First-principles data

Formula  Case  Method  Remark  Result
amorphous In-Ga-Zn oxide (In:Ga:Zn = 2:2:1)  O atom (bonded to 1 In, 1 Ga and 1 Zn at 1.87 to 2.15 Å), defect-free, quenched sample 8  LAK on r2SCAN geometries  such values missed their lab check; a learned potential made the glass  ¹⁷O QCC (C_Q) 4.63 MHz
amorphous indium gallium zinc oxide with an atomic ratio of In:Ga:Zn = 10:1:1  O atom (bonded to 3 In and 1 Ga at 1.95 to 2.22 Å), quenched sample no. 3, free of defects  LAK on r2SCAN geometries  such values missed their lab check; a learned potential made the glass  ¹⁷O QCC (C_Q) -3.01 MHz
amorphous In-Ga-Zn oxide (In:Ga:Zn = 2:1:1)  O atom (bonded to 2 In and 1 Ga; 1.84 Å from the defect) at an O vacancy holding two H (charge +2; as one H on metal and a hydroxyl; the missing O was bonded to 3 In; nearest metals In at 1.9 Å, In at 2.1 Å, In at 2.3 Å, In at 3.1 Å and Ga at 3.3 Å)  HSE06 on r2SCAN geometries  such values missed their lab check; a learned potential made the glass; the sign means little, as η is near 1  ¹⁷O QCC (C_Q) 3.59 MHz
a-InZnO (In:Zn = 2:1)  O atom (bonded to 3 In and 1 Zn; 2.85 Å from the defect) at an O vacancy (charge 0; the missing O was bonded to 3 In; nearest metals In at 1.4 Å, In at 2.1 Å, In at 2.4 Å, In at 3.3 Å and In at 3.3 Å)  DFT (r2SCAN)  such values missed their lab check; a learned potential made the glass  ¹⁷O QCC (C_Q) 2.28 MHz; EFG tensor asymmetry 0.63